Computed values

We ran DFT-HSE06 on O_As-V_As in zinc-blende GaAs (total magnetization (μB): 0 for q = +2, 1 for q = +1, metastable minimum for q = +2) (remark: one charge is never the lowest (negative U); such energies were too low in their lab check) and found that its vertical emission energy if radiative (electron capture at charge +2) is 0.49 eV and its vertical photoionization energy (hole release from charge +2) is 0.86 eV.
We ran DFT-HSE06 on S_Zn in zinc-blende ZnS (total magnetization (μB): 0 for q = +2, 1 for q = +1) (remark: the spin is unsure; a lower electronic state was found; such energies were too low in their lab check) and found that its vertical emission energy if radiative (electron capture at charge +2) is 1.90 eV and its vertical photoionization energy (hole release from charge +2) is 1.48 eV.
When P_Si-V_N in β-Si3N4 (at the N site with 3 Si neighbors (average distance 1.74 Å), spin moment 0 μB in the -2 charge state and 1 μB in the -3 charge state) is calculated with DFT-HSE06 (remark: it has rearranged away from the named sites; such energies were too low in their lab check), the vertical emission energy if radiative (electron capture at charge -2) is 0.13 eV, the vertical photoionization energy (electron release from charge -3) is 3.05 eV, the vertical emission energy if radiative (hole capture at charge -3) is 2.72 eV and the vertical photoionization energy (hole release from charge -2) is 5.63 eV.
We ran HISS on C_O-V_O in β-Ga2O3 (space group C2/m) (O sites with 4 Ga ligands, mean bond length 2.01 Å, and 3 Ga ligands, mean bond length 1.87 Å, net spin moment 1 μB when the charge is +3 and 0 μB when it is +2) (remark: one charge is never the lowest (negative U); the pair isn't bound at some charges; the host also self-traps holes; such values missed their lab check) and found that its vertical emission energy if radiative (hole capture at charge +2) is 0.47 eV and its vertical photoionization energy (hole release from charge +3) is 3.19 eV.
We ran DFT-HSE06 on Li on Ga's site next to Mg on Ga's site in wurtzite GaN (space group P63mc) (net spin 1 μB at charge 0 and 2 μB at charge -1, in a metastable form at charge 0) (remark: may be a broken-symmetry spin state; such energies were too low in their lab check) and found that its vertical emission energy if radiative (electron capture at charge 0) is 2.20 eV and its vertical photoionization energy (hole release from charge 0) is 1.01 eV.
We ran HISS on Co_Al in α-Al2O3 (total magnetization (μB): 1 for q = +1, 0 for q = 0) (remark: such values missed their lab check) and found that its vertical emission energy if radiative (electron capture at charge +1) is 7.15 eV, its vertical photoionization energy (electron release from charge 0) is 9.08 eV, its vertical emission energy if radiative (hole capture at charge 0) is 0.37 eV and its vertical photoionization energy (hole release from charge +1) is 2.30 eV.
When a vacancy of O next to interstitial H in monoclinic HfO2 (space group P21/c) (on the O site with 4 Hf neighbours at a mean 2.20 Å, net spin 1 μB at charge 0 and 0 μB at charge -1, in a metastable form at charge 0) is calculated with DD-r2SCAN (remark: one charge is never the lowest (negative U); the host also self-traps holes; such values missed their lab check), the vertical emission energy if radiative (hole capture at charge -1) is 3.68 eV and the vertical photoionization energy (hole release from charge 0) is 6.55 eV.
When Sc on Hf's site next to a vacancy of O in HfZrO4 (space group Pc) (on the O site with 2 Hf + 1 Zr neighbours at a mean 2.11 Å, net spin 1 μB at charge -2 and 0 μB at charge -3, in a metastable form at charge -2) is calculated with HISS (remark: the pair isn't bound at some charges; the host also self-traps holes; such values missed their lab check), the vertical emission energy if radiative (hole capture at charge -3) is 4.94 eV.
We ran DD-r2SCAN on Al_Ge in tetragonal GeO2 (total magnetization (μB): 1 for q = 0, 0 for q = -1) (remark: such values missed their lab check) and found that its vertical emission energy if radiative (electron capture at charge 0) is 2.58 eV and its vertical photoionization energy (hole release from charge 0) is 2.42 eV.
We ran DFT-HSE06 on Sb_La in hexagonal La2O3 (total magnetization (μB): 0 for q = +2, 1 for q = +1, metastable minimum for q = +2) (remark: one charge is never the lowest (negative U); the host also self-traps holes; such energies were too low in their lab check) and found that its vertical emission energy if radiative (hole capture at charge +1) is 0.56 eV and its vertical photoionization energy (hole release from charge +2) is 3.67 eV.
When Ru_In in bixbyite In2O3 (space group Ia-3) (at the In site with 6 O neighbors (average distance 2.18 Å), spin moment 2 μB in the +1 charge state and 1 μB in the 0 charge state) is calculated with HISS (remark: the host also self-traps holes; such values missed their lab check), the vertical emission energy if radiative (hole capture at charge 0) is 1.93 eV.
We ran DFT-r2SCAN on Mg_Al-V_Al in wurtzite AlN (space group P63mc) (total magnetization (μB): 2 for q = +2, 1 for q = +1, metastable minimum for q = +1) (remark: the same atoms are lower as another defect; one charge is never the lowest (negative U); such energies were too low in their lab check) and found that its vertical emission energy if radiative (electron capture at charge +2) is 3.98 eV and its vertical photoionization energy (hole release from charge +2) is 0.93 eV.
When Li_C in C (space group Fd-3m) (total magnetization (μB): 2 for q = -1, 1 for q = -2) is calculated with HISS (remark: such values missed their lab check), the vertical emission energy if radiative (electron capture at charge -1) is 2.13 eV, the vertical photoionization energy (electron release from charge -2) is 2.54 eV, the vertical emission energy if radiative (hole capture at charge -2) is 3.48 eV and the vertical photoionization energy (hole release from charge -1) is 3.88 eV.
When vanadium incorporated on the Y sublattice in bixbyite Y2O3 (at the Y site with 6 O neighbors (average distance 2.28 Å), spin moment 0 μB in the +2 charge state and 1 μB in the +1 charge state) is calculated with DFT-r2SCAN (remark: such energies were too low in their lab check), the vertical emission energy if radiative (electron capture at charge +2) is 1.84 eV and the vertical photoionization energy (electron release from charge +1) is 4.12 eV.
When vanadium incorporated on the B sublattice in cubic BN (total magnetization (μB): 1 for q = +1, 2 for q = 0) is calculated with HISS (remark: such values missed their lab check), the vertical emission energy if radiative (electron capture at charge +1) is 4.00 eV, the vertical photoionization energy (electron release from charge 0) is 5.14 eV, the vertical emission energy if radiative (hole capture at charge 0) is 1.51 eV and the vertical photoionization energy (hole release from charge +1) is 2.65 eV.
When Ta on Ga's site in zinc-blende GaP (space group F-43m) (net spin 1 μB at charge +1 and 2 μB at charge 0) is calculated with DFT-r2SCAN (remark: such energies were too low in their lab check), the vertical emission energy if radiative (electron capture at charge +1) is 1.20 eV, the vertical photoionization energy (electron release from charge 0) is 1.40 eV, the vertical emission energy if radiative (hole capture at charge 0) is 0.45 eV and the vertical photoionization energy (hole release from charge +1) is 0.65 eV.